Simulation summary

HISS predicts that Ge on Si's site in α-quartz SiO2 in P3221 (net spin 0 μB at charge 0 and 1 μB at charge -1) (remark: the same atoms are lower as another defect; one vibration describes it poorly; from an extrapolated curve; such barriers missed their lab check, and real ones can be far lower) has a classical barrier to electron trapping by the defect in charge state 0, from configuration-coordinate curves of 0.46 eV, a Marcus barrier for electron capture in charge state 0 of 0.39 eV and a Marcus barrier height for hole trapping at the defect with charge -1 of 2.36 eV. r2SCAN-D4/SMD//B3LYP-D4 predicts that the aqueous cleavage of the Ge-H bond of GeH3-H by HF (3 further explicit waters, etchant at 1 mol/L, an alternative to the lowest path found, associative path) (remark: this method missed its lab check; ωB97M-V's barriers for Ge and SiGe are far above those from measured etch rates) has a Gibbs free energy barrier at 25 °C (largest rise from the reactants or any preceding minimum) of 146.4 kJ/mol.